DFT results

H-covered Si(100)-p(2×1) with all dimers doubly occupied (one H per dimer Si), surface Si atom (bonded to 3 Si, and to Mo of the adsorbate; 0.1 Å below the adsorbate-free surface's top heavy atom) beside the adsorbed product of the step Si-H* + MoO2Cl2 → Si-MoO2Cl* + HCl, coverage 0.85 per nm²
functional: HSE06 ΔSCF on r²SCAN+rVV10 geometries
remark: its lab check passed, but had no case like this; the product may have lower forms
core-level Si 2p3/2 binding energy (from the vacuum level of the adsorbate-free surface, calibrated to one measured line): 104.05 eV
core-level Si 2p3/2 binding-energy shift (relative to the substrate's own line): 0.13 eV

(101) surface of α-cristobalite SiO2 with Si-CH3 groups at a coverage of 4.9 nm⁻², surface Si atom (bonded to 3 O, and to O of the adsorbate; 2.3 Å below the adsorbate-free surface's top heavy atom) beside reacted atomic O (turned into CH3O (with CH3 from the slab, on Si)), coverage 0.61 per nm²
functional: r²SCAN ΔSCF on r²SCAN+rVV10 geometries
remark: its lab check passed, but had no case like this; other products may be lower
core-level Si 2p3/2 binding energy (from the vacuum level of the adsorbate-free surface, calibrated to one measured line): 107.51 eV
core-level Si 2p3/2 binding-energy shift (relative to the substrate's own line): 0.05 eV
initial-state part of the Si 2p3/2 shift (relative to the substrate's own line): -0.04 eV
final-state (screening) part of the Si 2p3/2 shift (relative to the substrate's own line): 0.09 eV